{"compound": "the transition state of the gas-phase abstraction Ir(MeCp)(chd) + H → Ir(cyclo[C(CH2)CHCHCHCH])(chd) + H2", "system": "doublet path; chd: 1,3-cyclohexadiene", "method": "ωB97X-D3(BJ)", "imaginary-mode wavenumber (magnitude) [cm⁻¹]": 1465, "Hirshfeld charge of the first reactant fragment [e]": 0.03, "integrated spin density on the atoms of reactant 1": 0.57}
{"compound": "gas-phase abstraction TS connecting the reactants ZrCl4 + CH3 to the products ZrCl3 + CH3Cl", "system": "doublet path", "method": "ωB97X-D3(BJ)", "imaginary-mode wavenumber (magnitude) [cm⁻¹]": 594, "additional inter-reactant Zr–C bond distance [angstrom]": 3.87, "Mayer bond order for the additional inter-reactant Zr-C bond": 0.18, "Hirshfeld charge of the first reactant fragment [e]": -0.10, "integrated spin density on the atoms of reactant 1": 0.59}
{"compound": "saddle point for the gas-phase GeCl4 + HCOOH → GeCl3OCHO + HCl protonolysis reaction", "system": "singlet path", "method": "ωB97X-D3(BJ)", "imaginary-mode wavenumber (magnitude) [cm⁻¹]": 531, "Hirshfeld charge of the first reactant fragment [e]": -0.11}
{"compound": "transition state of the gas-phase abstraction Ru(C6H6)(chd) + NH2 → Ru(cyclo[CH2CHCHCHCHCH])(C6H6) + NH3", "system": "doublet path; chd: 1,3-cyclohexadiene", "method": "ωB97X-D3(BJ)", "imaginary-mode wavenumber (magnitude) [cm⁻¹]": 1366, "Hirshfeld charge of the first reactant fragment [e]": 0.07, "integrated spin density on the atoms of reactant 1": 0.42}
{"compound": "WOF4 + SiH4 → WO(SiH3)F3 + HF silylation transition state in the gas phase", "system": "singlet path", "method": "ωB97X-V", "imaginary-mode wavenumber (magnitude) [cm⁻¹]": 1150, "additional inter-reactant W–H bond distance [angstrom]": 1.99, "Mayer bond order for the additional inter-reactant W-H bond": 0.19, "Hirshfeld charge of the first reactant fragment [e]": -0.14}
{"compound": "the transition state of the gas-phase oxidative addition Ir(acac) + H2O → IrH(acac)(OH)", "system": "singlet path; acac: acetylacetonate", "method": "ωB97X-D3(BJ)", "imaginary-mode wavenumber (magnitude) [cm⁻¹]": 1169, "Hirshfeld charge of the first reactant fragment [e]": 0.09}
{"compound": "transition state of the gas-phase ligand exchange Rh(acac)(cod) + SiH2Cl2 → Rh(cod)Cl + SiH2ClOC(CH3)(CHC(CH3)(O))", "system": "singlet path; acac: acetylacetonate, cod: 1,5-cyclooctadiene", "method": "ωB97X-D3(BJ)", "imaginary-mode wavenumber (magnitude) [cm⁻¹]": 120, "Hirshfeld charge of the first reactant fragment [e]": 0.26}
{"compound": "abstraction transition state of SiH3N(CH3)2(g) + H(g) → SiH3N(CH2)(CH3)(g) + H2(g)", "system": "doublet path", "method": "ωB97X-D3(BJ)", "imaginary-mode wavenumber (magnitude) [cm⁻¹]": 1278, "Hirshfeld charge of the first reactant fragment [e]": 0.07, "integrated spin density on the atoms of reactant 1": 0.52}
{"compound": "gas-phase abstraction TS connecting the reactants AlCl3 + SiCl3 to the products AlCl2 + SiCl4", "system": "doublet path", "method": "ωB97X-D3(BJ)", "imaginary-mode wavenumber (magnitude) [cm⁻¹]": 135, "additional inter-reactant Al–Si bond distance [angstrom]": 2.95, "Mayer bond order for the additional inter-reactant Al-Si bond": 0.29, "Hirshfeld charge of the first reactant fragment [e]": -0.11, "integrated spin density on the atoms of reactant 1": 0.74}
{"compound": "saddle point for HfI4 + Si(OCH3)(OSiH3)3 → Hf(OSi(OSiH3)3)I3 + CH3I on the gas-phase potential energy surface", "system": "singlet path; second reactant: a molecular model of a methoxy group; surface modeled: silica", "method": "ωB97X-D3(BJ)", "remark": "another of the model's groups binds in the highest saddle, which may lie too low", "imaginary-mode wavenumber (magnitude) [cm⁻¹]": 588, "additional inter-reactant Hf–O bond distance [angstrom]": 2.33, "Mayer bond order for the additional inter-reactant Hf-O bond": 0.30, "Hirshfeld charge of the first reactant fragment [e]": -0.16}
{"compound": "the transition state of the gas-phase protolysis BBr3 + HCOOH → BBr2OCHO + HBr", "system": "singlet path", "method": "ωB97X-D3(BJ)", "imaginary-mode wavenumber (magnitude) [cm⁻¹]": 369, "Hirshfeld charge of the first reactant fragment [e]": -0.10}
{"compound": "transition state for gas-phase oxidative addition of SiH2Cl2 to Pt(CH3)2 to give Pt(SiH2Cl)(CH3)2Cl", "system": "singlet path, step 2 of 2", "method": "ωB97X-D3(BJ)", "imaginary-mode wavenumber (magnitude) [cm⁻¹]": 133, "Hirshfeld charge of the first reactant fragment [e]": 0.18}
{"compound": "transition structure for formation of SiCl2(CH3)2 and Al(CH3)Cl2 via gas-phase ligand exchange of SiCl(CH3)3 with AlCl3", "system": "singlet path", "method": "ωB97X-D3(BJ)", "imaginary-mode wavenumber (magnitude) [cm⁻¹]": 228, "Hirshfeld charge of the first reactant fragment [e]": 0.14}
{"compound": "saddle point on the gas-phase reaction path from Si(CH3)3(OCH3) + Si(OH)2(OSiH3)2 to Si(CH3)3(OSi(OH)(OSiH3)2) + CH3OH", "system": "singlet path; second reactant: a molecular model of a geminal silanol; surface modeled: silica", "method": "ωB97X-D3(BJ)", "imaginary-mode wavenumber (magnitude) [cm⁻¹]": 218, "Hirshfeld charge of the first reactant fragment [e]": 0.19}
{"compound": "transition-state structure for vapor-phase formation of CH3OH and SiCl(OSiH3)3 from HCl and Si(OCH3)(OSiH3)3", "system": "singlet path; second reactant: a molecular model of a methoxy group; surface modeled: silica", "method": "ωB97X-D3(BJ)", "imaginary-mode wavenumber (magnitude) [cm⁻¹]": 52, "Hirshfeld charge of the first reactant fragment [e]": -0.02}
{"compound": "transition structure for formation of BHCl2 and SiH3SiH2Cl via gas-phase ligand exchange of BCl3 with Si2H6", "system": "singlet path", "method": "ωB97X-D3(BJ)", "imaginary-mode wavenumber (magnitude) [cm⁻¹]": 234, "additional inter-reactant B–Si bond distance [angstrom]": 2.50, "Mayer bond order for the additional inter-reactant B-Si bond": 0.17, "Hirshfeld charge of the first reactant fragment [e]": -0.16}